First-principles data

Calculations on the reaction 4 AlH3(N(CH3)3)(g) + RuOF4(g) → Ru(s) + 4 AlF(g) + 4 N(CH3)3(g) + 5 H2(g) + H2O(g) with ωB97M(2) with measured sublimation enthalpies (remark: the same calculation in ωB97M-V missed its lab check) yield a reaction enthalpy at 298 K of -4.94 eV.
Calculations on the net reaction Mo(PF3)6(gas) + 18 CH3CH(CH3)OH(gas) → Mo(solid) + 18 CH3C(CH3)O(gas) + 6 PH3(gas) + 18 HF(gas) with ωB97M(2) with measured sublimation enthalpies (remark: the same calculation in ωB97M-V missed its lab check) yield a reaction enthalpy at 298 K of 22.47 eV.
With ωB97M(2) with measured sublimation enthalpies, we obtain for the reaction Rh(CH2CHCH2)3(g) + 51/4 O2(g) → Rh(s) + 9 CO2(g) + 15/2 H2O(g) (remark: the same calculation in ωB97M-V missed its lab check) a reaction enthalpy at 298 K of -56.80 eV.